Simulation summary

Crystal & Symmetry & System & Functional & Cleavage energy [J/m²] \\
\hline
PdNb$_2$S$_2$Se$_4$ & C2/m, no. 12 & isolated sheet, 1 layer & r²SCAN+rVV10 & 0.4 \\
4H-CdBr$_2$ & - & isolated sheet, 4 layers & r²SCAN+D3(BJ) & 0.2 \\
C3NH5Br & P-1 & sheet, 2 layers & rVV10 & 0.4 \\
W2ReS5Se & Cm & sheet, 2 layers & r²SCAN+D3(BJ) & 0.5 \\
HfPt$_3$Se$_8$ & C2/m, no. 12 & isolated sheet, 1 layer & HSE06+D3 & 0.3 \\
AgGaP2S6 & C2 & sheet, 1 layer & PET-OMat-S+D3(BJ) (machine-learned potential) & 0.3 \\
CaMgP$_2$Se$_6$ & R3, no. 146 & isolated sheet, 3 layers & r²SCAN+rVV10 & 0.3 \\
Y$_2$CBr$_2$ & R$\bar{3}$m, no. 166 & isolated sheet, 2 layers & HSE06+D3 & 0.2 \\
InAlTe$_3$ & R3m, no. 160 & isolated sheet, 1 layer & r²SCAN+D3(BJ) & 0.3 \\
RhPoAt & C2/m, no. 12 & isolated sheet, 3 layers & rVV10 & 0.5 \\
Sn2Se3 & R-3m & sheet, 2 layers & rVV10 & 0.5 \\
Sb$_2$Te$_5$ & C2/m, no. 12 & isolated sheet, 1 layer & r²SCAN+D3(BJ) & 0.2 \\
Zr$_2$SSe$_3$ & Pmn2$_1$, no. 31 & isolated sheet, 2 layers & r²SCAN+D3(BJ) & 0.3 \\
IrSnS$_4$ & C2/m, no. 12 & isolated sheet, 4 layers & r²SCAN+D3(BJ) & 0.4 \\
InGa$_3$TeSe$_3$ & Cm, no. 8 & isolated sheet, 2 layers & MACE-MPA-0+D3(BJ) (machine-learned potential) & 0.3 \\
Zr$_2$PS$_2$ & R$\bar{3}$m, no. 166 & isolated sheet, 1 layer & LDA & 0.3 \\
Ge$_6$SnSe$_8$ & R$\bar{3}$, no. 148 & isolated sheet, 1 layer & r²SCAN+rVV10 & 0.3 \\
ZrSe$_2$ & R$\bar{3}$m, no. 166 & isolated sheet, 4 layers & r²SCAN+D3(BJ) & 0.3 \\
Zr$_3$TiS$_8$ & R$\bar{3}$m, no. 166 & isolated sheet, 2 layers & rVV10 & 0.4 \\
AsSe$_2$ & C2/m, no. 12 & isolated sheet, 5 layers & rVV10 & 0.4 \\
SSb$_2$SeTe & C2/m & 2D slab, 2 layers thick & MACE-MPA-0+D3(BJ) (machine-learned potential) & 0.4 \\
Zn$_2$In$_2$S$_5$ & R3m, no. 160 & isolated sheet, 1 layer & BEEF-vdW & 0.6 \\
HfZrSnS$_6$ & R3, no. 146 & isolated sheet, 3 layers & HSE06+D3 & 0.2 \\
LuSbI$_6$ & C2, no. 5 & isolated sheet, 3 layers & rVV10 & 0.3 \\